TiNi2Si2 in I4/mmm was studied in DFT (r2SCAN), where its unit cell dimension a equals 3.590 angstrom and its lattice parameter c equals 9.879 angstrom.
Within PET-OMat-S (machine-learned potential), CaGa$_{2}$SiN$_{4}$ in I$\bar{4}$2m, tetragonal is found to have a ΔE$_{f}$ of -0.80 eV atom⁻¹.
NiCu$_{3}$ in R$\bar{3}$m, rhombohedral was studied in SevenNet-l3i5 (machine-learned potential), where its v$_{L}$ (polycrystal) equals 4.954 km/s, its shear sound speed (polycrystalline) equals 2.370 km/s and its θ$_{D}$ from elastic constants equals 350.8 K.
Sr$_{2}$CoPtO$_{6}$ in I4/m, tetragonal was studied in DFT (r2SCAN) (remark: doubtful: it relaxed to a cell whose proportions differ from the given one's by over 8%), where its net magnetization equals 0.50 μ_B/atom.
W substituting for Sc in ScHfZr2N in P2/m (1 in 6) was studied in DFT (PBEsol), where its ΔE$_{sub}$ equals 0.52 eV.
Within HSE03, the (110) surface of TiIrCoAl in P4mm, tetragonal (4.3 Å slab) is found to have a work function of 4.70 eV.
Co$_{2}$IrNi$_{3}$GeSi$_{5}$ in Pmm2, orthorhombic was studied in DFT (r2SCAN), where its net magnetization equals 0.09 μ_B/atom.
Within DFT (PBEsol), the Br$_{\mathrm{Se}}$ defect (next to 1 Cu and 3 Mn) in NaCuMnSe$_{2}$ in Cm, monoclinic (on 1 of 12 sublattice sites) (remark: doubtful: it relaxed to a cell whose proportions differ from the given one's by over 8%) is found to have a total magnetic moment per cell of 0.024 Bohr magnetons and a maximum spin magnetic moment on a single atom of 3.875 Bohr magnetons.
Within hybrid DFT (HSE06), the (11$\bar{2}$0) surface of LiMgH$_{3}$ in R$\bar{3}$, rhombohedral (9.9 Å slab) is found to have a film thickness measured between the outermost atomic centers of 9.174 angstrom and a smallest interatomic separation of 1.830 angstrom.
CaAsP2 in P-1 was studied in rev-vdW-DF2, where its computed band gap equals 0.00 eV.
Within DFT (r2SCAN), the (101) surface of RhCo$_{4}$Al$_{5}$ in P4/mmm, tetragonal (11.2 Å slab) is found to have an E$_{surf}$ of 2.55 J m-2.
CsPtF6 in R-3m was studied in PET-MAD-S 1.6 (machine-learned potential), where its ΔE$_{f}$ equals -1.95 eV atom⁻¹.
Within DFT (r2SCAN), Ti$_{2}$NAs in R3m, rhombohedral is found to have a unit cell dimension a of 3.175 angstrom and a lattice parameter c of 17.62 angstrom.
Within hybrid DFT (HSE06), Mg$_{5}$VO$_{6}$ in C2/m, monoclinic is found to have a unit cell dimension a of 5.172 angstrom, a cell parameter along the b axis of 8.962 angstrom and a lattice parameter c of 5.171 angstrom.
Within hybrid DFT (HSE06), K$_{4}$NiO$_{4}$ in C2/m, monoclinic is found to have a ΔE$_{f}$ of -1.09 eV atom⁻¹.
Within SG4, SrSnO$_{3}$ in Imma, orthorhombic is found to have a lowest photon energy hν with α ≥ 10 μm⁻¹ of 3.194 eV, a reflectivity at 589 nm of 15.09 %, a refractive index at a wavelength of 589 nm of 2.271, a 589 nm extinction coefficient of 0.002, a refractive index at a wavelength of 193 nm of 2.453 and a 193 nm extinction coefficient of 0.757.